Sr2NiNpS5 in Cmc21 | r²SCAN shifted to the HSE06 gap | index of refraction along a at a wavelength of 589 nm 2.86 | n (E ∥ b, λ = 589 nm) 2.67 | refractive index along the c axis at 589 nm 2.53